{"formula": "melt-quenched amorphous InGaZnO₄ (quench rate 3 K/ps)", "case": "O atom (bonded to 3 In and 1 Ga at 1.90 to 2.27 Å), quenched structure 3, no defects", "xc": "r2SCAN with semicore states", "remark": "such values missed their lab check; a learned potential made the glass", "¹⁷O QCC (C_Q) [MHz]": -2.87}